{"formula": "TiPBr", "case": "sheet, uniaxial ΔL/L0 = +3% along the in-plane direction orthogonal to a shortest lattice vector", "xc": "GGA-PBEsol", "transverse strain in the plane [%]": -0.352}
{"formula": "HfZr3O8", "sg": "P-4m2", "case": "-1% strain applied along the [110] axis", "xc": "GGA-PBEsol", "lattice constant a [Å]": 3.566, "lattice constant c [Å]": 10.36, "density [g/cm³]": 7.314, "mean distance to the nearest neighbour [Å]": 2.068, "shortest distance from O to its first shell of neighbours [Å]": 2.064, "longest distance from O to its first shell of neighbours [Å]": 2.070}
{"formula": "Cd5S3Se2", "sg": "Cm", "case": "-3% biaxial strain in the (001) plane", "xc": "GGA-PBE", "longest distance from Cd to its first shell of neighbours [Å]": 2.668, "strain normal to the (001) plane [%]": 3.609}
{"formula": "C", "case": "sheet", "xc": "GGA-PBE", "work function [eV]": 4.3}
{"formula": "TiHfCN", "sg": "R3m", "case": "+1.2% strain applied along the [1-100] axis", "xc": "GGA-PBE", "mean transverse strain [%]": -0.241}
{"formula": "ScZnAlO4", "sg": "R3m", "xc": "GGA-PBEsol", "bulk modulus [GPa]": 168}
{"formula": "In4P3Sb", "sg": "Cm", "xc": "GGA-PBEsol", "remark": "without LO-TO splitting", "highest zone-center phonon [cm-1]": 319}
{"formula": "AuBiTe2", "sg": "P3m1", "xc": "GGA-PBEsol", "density [g/cm³]": 7.744, "mean distance to the nearest neighbour [Å]": 2.801, "lattice constant a [Å]": 4.580, "lattice constant c [Å]": 7.803, "mean distance from the Te site to its first shell of neighbours [Å]": 2.865}